Simulation summary

r2SCAN+rVV10 gives orthorhombic LaZnInTe₃ (lanthanum zinc indium telluride) (Cmcm) an average electron effective mass of 0.65 mₑ. r2SCAN meta-GGA gives monoclinic LaC₂AtO₆ (C2/c) an average electron effective mass of 5.40 mₑ. r2SCAN meta-GGA predicts that LaReCdH6 (F-43m) has an average electron effective mass of 0.88 mₑ. r2SCAN+rVV10 predicts that monoclinic CsCl₅ (cesium chloride) (C2/m) has an average electron effective mass of 0.63 mₑ. r2SCAN+rVV10 predicts that triclinic C₁₄H₁₄ClNO₄ (P-1) has an average electron effective mass of 4.00 mₑ. r2SCAN+rVV10 predicts that Cs2CeP2S7 (C2) has an average electron effective mass of 30.00 mₑ. r2SCAN+rVV10 gives cubic Ag₃TaTe₄ (silver tantalum telluride) (P-43m) an average electron effective mass of 1.10 mₑ. r2SCAN meta-GGA gives monoclinic Na₂Hg₂OsO₆ (sodium mercury osmium oxide) (C2/m) an average electron effective mass of 2.90 mₑ. r2SCAN+rVV10 gives CoTaS4 (Pmn21) an average electron effective mass of 1.10 mₑ. r2SCAN meta-GGA predicts that monoclinic BaErAgS₃ (barium erbium silver sulfide) (C2/m) has an average electron effective mass of 0.47 mₑ. r2SCAN meta-GGA predicts that tetragonal Ca₁₁Si₄O₁₈S (I4/mmm) has an average electron effective mass of 0.48 mₑ. r2SCAN+rVV10 gives monoclinic Rb₂CaSn₂S₄ (rubidium calcium tin sulfide) (C2/m) an average electron effective mass of 0.43 mₑ. r2SCAN+rVV10 gives KSmSe2 (R-3m) an average electron effective mass of 0.52 mₑ. r2SCAN+U gives cubic LiFe₅O₈ (lithium iron oxide) (P4₃32) an average electron effective mass of 3.00 mₑ. r2SCAN meta-GGA predicts that Ca2PuO5 (C2/c) has an average electron effective mass of 30.00 mₑ. r2SCAN meta-GGA gives alpha-VLi₇N₄ an average electron effective mass of 1.90 mₑ.